Computed values

A surface O atom (bonded to 2 Al; 3.7 Å below the adsorbate-free surface's top heavy atom) beside reacted EtOH (split into C2H5O (on Al) and H (on O)) on bare a-Al2O3 (surface coverage 0.90 nm⁻²) was studied in r2SCAN on r2SCAN+rVV10 geometries (remark: one small patch, and a learned potential made the glass; other products may be lower), where its net Bader charge of the oxygen atom in the ground state equals -1.63 e and its Bader atomic charge q(O) in the core-hole final state, hole charge counted equals -0.90 e.
Within r2SCAN on r2SCAN+rVV10 geometries, an O atom (in HO2; bonded to O, and to Ga of the surface; accepting an H bond from O) of the adsorbed product of the step OH* + H2O2 → OOH* + H2O on (010)-oriented β-Ga2O3 with a hydroxylated surface (terminal OH: 5.8 × 10¹⁴ cm⁻², bridging OH: 5.8 × 10¹⁴ cm⁻²) (surface coverage 0.73 nm⁻²) (remark: the product may have lower forms; less sure, as electrons probably drifted into a level that the hole pulls down) is found to have a Bader atomic charge q(O) in the core-hole final state, hole charge counted of -0.32 e and a Bader electrons gained by the adsorbate upon core-hole creation (overestimates the charge transfer) of 0.36.
Sc substituting for Zr paired with interstitial H in monoclinic ZrO2 (net charge 0 e) was studied in DFT-r2SCAN, where its Bader charge of one O atom 1.3 Å from the defect center equals -1.36 e, its Bader charge of one O atom 1.6 Å from the defect center equals -1.32 e, its Bader charge of one O atom 2.2 Å from the defect center equals -1.30 e, its Bader charge of one O atom 2.5 Å from the defect center equals -1.35 e, its Bader charge of one O atom 2.8 Å from the defect center equals -1.35 e and its Bader charge of one Zr atom 2.9 Å from the defect center equals 2.65 e.
Sb substituting for Ge paired with Si substituting for Ge in rutile GeO2 (charge +1, atom: O with 1 Si at 1.81 Å, 1 Ge at 1.96 Å and 1 Sb at 1.96 Å, 1.8 Å from the defect) was studied in DFT-r2SCAN, where its net Bader charge on O in the ground state equals -1.39 e and its defect-induced change in the Bader charge on oxygen equals -0.10 e.
Within r2SCAN on r2SCAN+rVV10 geometries, a surface O atom (bonded to 2 H and Zn; donating 2 H bonds to O; 0.6 Å above the adsorbate-free surface's top heavy atom) beside intact adsorbed hexafluoroacetylacetone (enol) on hydroxylated wurtzite ZnO(0001) surface with 5.6 OH per nm² in bridge sites (surface coverage 0.92 nm⁻²) (remark: the slab has an unscreened polarization field; a bond of the surface opens) is found to have a net Bader charge of the oxygen atom in the ground state of -1.35 e and a Bader atomic charge q(O) in the core-hole final state, hole charge counted of -0.87 e.
Within r2SCAN on r2SCAN+rVV10 geometries, a surface O atom (bonded to 2 Hf, and to Sn of the adsorbate; 0.6 Å below the adsorbate-free surface's top heavy atom) beside the adsorbed product of the step O-H* + O-Sn(NMe2)3* → (O)2Sn(NMe2)2* + HNMe2 (earlier: Sn(NMe2)4 binds at O-H and loses NMe2 as HNMe2) on (-111)-oriented monoclinic HfO2 after surface hydroxylation (2.3 × 10¹⁴ terminal and 2.3 × 10¹⁴ bridging OH groups/cm²) (surface coverage 0.76 nm⁻²) (remark: the product may have lower forms) is found to have a net Bader charge of the oxygen atom in the ground state of -1.30 e and a Bader atomic charge q(O) in the core-hole final state, hole charge counted of -0.79 e.
Within r2SCAN on r2SCAN+rVV10 geometries, a surface O atom (bonded to Si, and to P of the adsorbate; 0.4 Å below the adsorbate-free surface's top heavy atom; one of 2 alike) beside the adsorbed product of the step O-H* + O-PCl2* → (O)2PCl* + HCl (earlier: PCl3 binds at O-H and loses Cl as HCl) on SiO2 (amorphous, 4.1 surface OH per nm²) (surface coverage 0.69 nm⁻²) (remark: one small patch, and a learned potential made the glass; the surface is metastable, as it has a lower form; the product may have lower forms) is found to have a net Bader charge of the oxygen atom in the ground state of -1.57 e and a Bader atomic charge q(O) in the core-hole final state, hole charge counted of -0.90 e.
Si substituting for Hf paired with Ta substituting for Hf in HfZrO4 (Pc) (polar orthorhombic phase, Hf and Zr in alternate (001) planes, charge +1, atom: O with 1 Si at 1.70 Å, 2 Zr at 2.20 to 2.39 Å and 1 Hf at 2.79 Å, 1.7 Å from the defect) was studied in DFT-r2SCAN, where its net Bader charge on O in the ground state equals -1.49 e and its defect-induced change in the Bader charge on oxygen equals -0.15 e.